Simulation summary

Calculations on a C atom (in CH3; bonded to 3 H, and to 3 Mo of the surface) of the adsorbed product of the step NMe2* → NMe* + CH3* (earlier: NMe2 is adsorbed alone) on clean (110) surface of molybdenum (coverage 0.89 per nm²) with r2SCAN ΔSCF on r2SCAN+rVV10 geometries (remark: its lab check passed, but had no case like this; the product may have lower forms) yield a core-level C 1s binding energy (from the Fermi level, calibrated to one measured line) of 284.24 eV. Calculations on a C atom (bonded to 3 H and C; one of 4 alike) of intact adsorbed Zr(NEtMe)4 on bare α-Al2O3 (0001) substrate (coverage 0.73 per nm²) with HSE06 ΔSCF on r2SCAN+rVV10 geometries (remark: its lab check passed, but had no case like this) yield a core-level C 1s binding energy (from the vacuum level of the adsorbate-free surface, calibrated to one measured line) of 289.91 eV. With r2SCAN ΔSCF on r2SCAN+rVV10 geometries, we obtain for a C atom (in C4H12NO3Si; bonded to 3 H and N) of the adsorbed product of the step O-SiMe2(NMe2)* + O3 → O-SiMe2(NMeCH2-OOOH)* (earlier: SiMe2(NMe2)2 binds at O-H and loses NMe2 as HNMe2) on α-cristobalite SiO2(101) with 4.9 single silanols per nm² (coverage 0.61 per nm²) (remark: its lab check passed, but had no case like this; the product may have lower forms) a core-level C 1s binding energy (from the vacuum level of the adsorbate-free surface, calibrated to one measured line) of 291.52 eV. Calculations on a C atom (in C5H7O2; bonded to O and 2 C, and to Ru of the surface) of the adsorbed product of the step Cu(acac)2 → Cu(acac)* + acac* on bare Ru(0001) (coverage 0.99 per nm²) with PBEsol ΔSCF on r2SCAN+rVV10 geometries (remark: its lab check passed, but had no case like this; the product may have lower forms) yield a core-level C 1s binding energy (from the Fermi level, calibrated to one measured line) of 286.04 eV. With HSE06 ΔSCF on r2SCAN+rVV10 geometries, we obtain for a C atom (in C2H5Zn; bonded to 3 H and C) of the adsorbed product of the step O-H* + ZnEt2 → O-ZnEt* + C2H6 on a-InGaZnO4 (6.9 OH/nm²) (coverage 0.86 per nm²) (remark: its lab check passed, but had no case like this; one small patch, and a learned potential made the glass; the surface is metastable, as it has a lower form; the product may have lower forms) a core-level C 1s binding energy (from the vacuum level of the adsorbate-free surface, calibrated to one measured line) of 289.44 eV. With HSE06 ΔSCF on r2SCAN+rVV10 geometries, we obtain for a C atom (bonded to H, O and C, and to N of the surface) of intact adsorbed MeCHO on amorphous Si3N4 bearing 4.3 NH2 groups and 4.3 NH groups per square nanometer (coverage 0.86 per nm²) (remark: its lab check passed, but had no case like this; one small patch, and a learned potential made the glass; the surface is metastable, as it has a lower form; at best metastable, as a reacted form is lower) a core-level C 1s binding energy (from the vacuum level of the adsorbate-free surface, calibrated to one measured line) of 291.18 eV. Calculations on a C atom (in C6H18HfN3O3; bonded to 3 H and N; one of 5 alike) of the adsorbed product of the step O-Hf(NMe2)3* + O3 → O-Hf(NMe2)2(NMeCH2-OOOH)* (earlier: Hf(NMe2)4 binds at O-H and loses NMe2 as HNMe2) on hydroxylated monoclinic HfO2(-111) surface (2.3 terminal OH/nm², 2.3 bridging OH/nm²) (coverage 0.76 per nm²) with PBEsol ΔSCF on r2SCAN+rVV10 geometries (remark: its lab check passed, but had no case like this; the product may have lower forms) yield a core-level C 1s binding energy (from the vacuum level of the adsorbate-free surface, calibrated to one measured line) of 290.15 eV. With r2SCAN ΔSCF on r2SCAN+rVV10 geometries, we obtain for a C atom (in C10H9ClHf; bonded to H, 2 C and Hf, and to W of the surface; one of 2 alike) of reacted HfCp2Cl2 (split into C10H9ClHf (on W), H (on W) and Cl (on W)) on clean (110) surface of tungsten (coverage 0.88 per nm²) (remark: its lab check passed, but had no case like this; other products may be lower) a core-level C 1s binding energy (from the Fermi level, calibrated to one measured line) of 284.75 eV. With r2SCAN ΔSCF on r2SCAN+rVV10 geometries, we obtain for a C atom (in C2HF3O2; bonded to 2 O and C, and to Si of the surface) of reacted CF3COOH (inserted into a surface Si-Si bond) on (2×1)-reconstructed Si(100) surface with each dimer atom capped by one H (coverage 0.85 per nm²) (remark: other products may be lower) a core-level C 1s binding energy (from the vacuum level of the adsorbate-free surface, calibrated to one measured line) of 292.52 eV.